{"formula": "gaseous (CF3)2CHOH", "case": "name: hexafluoroisopropanol", "xc": "binary-encounter-Bethe (BEB) theory on G0W0 levels//ωB97X-D3(BJ)", "remark": "not checked against measurements", "total electron-impact ionization cross section at 200 eV [Å²]": 12.3, "total electron-impact ionization cross section at 500 eV [Å²]": 8.19, "total electron-impact ionization cross section at 1000 eV [Å²]": 5.22}
{"formula": "gaseous GeO2", "case": "name: germanium dioxide", "xc": "binary-encounter-Bethe (BEB) theory on G0W0 levels//ωB97X-D3(BJ)", "remark": "not checked against measurements", "total electron-impact ionization cross section at 200 eV [Å²]": 5.06, "total electron-impact ionization cross section at 500 eV [Å²]": 3.09, "total electron-impact ionization cross section at 1000 eV [Å²]": 1.90}